First-principles data

PbZrO4 [#109] by MACE-MPA-0 (machine-learned potential) → elastic modulus C44 59.27 GPa, polycrystalline Poisson's ratio ν (Hill average) 0.319, polycrystalline longitudinal sound velocity 5.647 km/s, polycrystalline transverse sound velocity 2.909 km/s, Debye characteristic temperature from elastic data 401.6 K
YNa3O3 [#221] by GGA-PBEsol → elastic modulus C44 49.09 GPa, polycrystalline Poisson's ratio ν (Hill average) 0.236, polycrystalline longitudinal sound velocity 6.980 km/s, polycrystalline transverse sound velocity 4.104 km/s, Debye characteristic temperature from elastic data 558.6 K
RhYLiAs [#216] by GGA-PBEsol → elastic modulus C44 49.23 GPa, polycrystalline Poisson's ratio ν (Hill average) 0.337, polycrystalline longitudinal sound velocity 4.819 km/s, polycrystalline transverse sound velocity 2.387 km/s, Debye characteristic temperature from elastic data 316.6 K
Cu2ScBaGe2 [#164] by PET-OMat-S (machine-learned potential) → elastic modulus C44 31.87 GPa, polycrystalline Poisson's ratio ν (Hill average) 0.237, polycrystalline longitudinal sound velocity 4.534 km/s, polycrystalline transverse sound velocity 2.662 km/s, Debye characteristic temperature from elastic data 318.1 K
ordered CdSe0.125Te0.875 [#115] by PET-OMat-S (machine-learned potential) → elastic modulus C44 18.92 GPa, polycrystalline Poisson's ratio ν (Hill average) 0.332, polycrystalline longitudinal sound velocity 3.119 km/s, polycrystalline transverse sound velocity 1.564 km/s, Debye characteristic temperature from elastic data 158.9 K
TiHfIr2 [P4/mmm] by SevenNet-l3i5 (machine-learned potential) → elastic modulus C44 14.12 GPa, polycrystalline Poisson's ratio ν (Hill average) 0.463, polycrystalline longitudinal sound velocity 3.612 km/s, polycrystalline transverse sound velocity 0.954 km/s, Debye characteristic temperature from elastic data 127.5 K
GaZn2SrSi [#107] by PET-OMat-S (machine-learned potential) → elastic modulus C44 46.96 GPa, polycrystalline Poisson's ratio ν (Hill average) 0.202, polycrystalline longitudinal sound velocity 4.575 km/s, polycrystalline transverse sound velocity 2.796 km/s, Debye characteristic temperature from elastic data 338.6 K
ordered Hg0.8Zn0.2S [#160] by Stillinger-Weber (force field) → elastic modulus C44 23.06 GPa, polycrystalline Poisson's ratio ν (Hill average) 0.347, polycrystalline longitudinal sound velocity 3.957 km/s, polycrystalline transverse sound velocity 1.917 km/s, Debye characteristic temperature from elastic data 222.5 K
Zn2PtSr [#160] by PET-OMat-S (machine-learned potential) → elastic modulus C44 13.32 GPa, polycrystalline Poisson's ratio ν (Hill average) 0.331, polycrystalline longitudinal sound velocity 3.251 km/s, polycrystalline transverse sound velocity 1.633 km/s, Debye characteristic temperature from elastic data 191.7 K
Al7P2As5 [#160] by PET-OMAD-S (machine-learned potential) → elastic modulus C44 32.76 GPa, polycrystalline Poisson's ratio ν (Hill average) 0.276, Vickers hardness predicted by an empirical model 5.678 GPa, polycrystalline longitudinal sound velocity 6.029 km/s, polycrystalline transverse sound velocity 3.352 km/s, Debye characteristic temperature from elastic data 395.6 K
Sc2MgN [#166] by MACE-MPA-0 (machine-learned potential) → elastic modulus C44 25.25 GPa, polycrystalline Poisson's ratio ν (Hill average) 0.244, polycrystalline longitudinal sound velocity 6.450 km/s, polycrystalline transverse sound velocity 3.752 km/s, Debye characteristic temperature from elastic data 474.8 K
CuRuP [#216] by SOGGA → elastic modulus C44 71.61 GPa, polycrystalline Poisson's ratio ν (Hill average) 0.353, polycrystalline longitudinal sound velocity 6.185 km/s, polycrystalline transverse sound velocity 2.947 km/s, Debye characteristic temperature from elastic data 418.7 K
VTaSi2Sb2 [#99] by PET-OMat-S (machine-learned potential) → elastic modulus C44 107.5 GPa, polycrystalline Poisson's ratio ν (Hill average) 0.207, polycrystalline longitudinal sound velocity 5.665 km/s, polycrystalline transverse sound velocity 3.443 km/s, Debye characteristic temperature from elastic data 435.9 K
La2PTe [#123] by PET-OMat-S (machine-learned potential) → elastic modulus C44 18.80 GPa, polycrystalline Poisson's ratio ν (Hill average) 0.287, polycrystalline longitudinal sound velocity 4.314 km/s, polycrystalline transverse sound velocity 2.360 km/s, Debye characteristic temperature from elastic data 249.7 K
InAu6Mg [#187] by PET-OMAD-S (machine-learned potential) → elastic modulus C44 30.70 GPa, polycrystalline Poisson's ratio ν (Hill average) 0.406, polycrystalline longitudinal sound velocity 3.238 km/s, polycrystalline transverse sound velocity 1.285 km/s, Debye characteristic temperature from elastic data 167.5 K
Sr2AuO4 [I4/mmm] by MACE-MPA-0 (machine-learned potential) → elastic modulus C44 41.07 GPa, polycrystalline Poisson's ratio ν (Hill average) 0.296, polycrystalline longitudinal sound velocity 4.716 km/s, polycrystalline transverse sound velocity 2.537 km/s, Debye characteristic temperature from elastic data 339.6 K
AuMoV2 [#123] by PET-OMAD-S (machine-learned potential) → elastic modulus C44 78.68 GPa, polycrystalline Poisson's ratio ν (Hill average) 0.333, polycrystalline longitudinal sound velocity 5.158 km/s, polycrystalline transverse sound velocity 2.580 km/s, Debye characteristic temperature from elastic data 353.5 K
Sr4SbBiO [#107] by SevenNet-0 (machine-learned potential) → elastic modulus C44 4.35 GPa, polycrystalline Poisson's ratio ν (Hill average) 0.350, polycrystalline longitudinal sound velocity 3.010 km/s, polycrystalline transverse sound velocity 1.447 km/s, Debye characteristic temperature from elastic data 152.5 K
CaCP2 [R-3m] by LDA → elastic modulus C44 -2.72 GPa
Ga3In2NAs4 [#160] by GGA-PBEsol → elastic modulus C44 30.95 GPa, polycrystalline Poisson's ratio ν (Hill average) 0.286, Vickers hardness predicted by an empirical model 5.373 GPa, polycrystalline longitudinal sound velocity 4.586 km/s, polycrystalline transverse sound velocity 2.510 km/s, Debye characteristic temperature from elastic data 296.8 K
RbHgInBr6 [P312] by PET-OMat-S+D3(BJ) (machine-learned potential) → elastic modulus C44 5.53 GPa, polycrystalline Poisson's ratio ν (Hill average) 0.383, polycrystalline longitudinal sound velocity 2.029 km/s, polycrystalline transverse sound velocity 0.883 km/s, Debye characteristic temperature from elastic data 89.80 K
AuPt2Mo [#123] by EAM (force field) → elastic modulus C44 58.48 GPa, polycrystalline Poisson's ratio ν (Hill average) 0.416, polycrystalline longitudinal sound velocity 3.623 km/s, polycrystalline transverse sound velocity 1.372 km/s, Debye characteristic temperature from elastic data 184.5 K
Bi2CaBa4O2 [#123] by HISS+SOC → elastic modulus C44 22.76 GPa, highest Γ-point phonon frequency of the simulation cell 424.2 1/cm, ΔE_mix vs. P4/mmm Ba5Bi2O2 and P4/mmm Ca5Bi2O2 -18.91 meV per atom, polycrystalline Poisson's ratio ν (Hill average) 0.280, polycrystalline longitudinal sound velocity 3.421 km/s, polycrystalline transverse sound velocity 1.893 km/s
InCuNi2 [#123] by MACE-MPA-0 (machine-learned potential) → elastic modulus C44 98.94 GPa, polycrystalline Poisson's ratio ν (Hill average) 0.311, polycrystalline longitudinal sound velocity 4.884 km/s, polycrystalline transverse sound velocity 2.558 km/s, Debye characteristic temperature from elastic data 358.5 K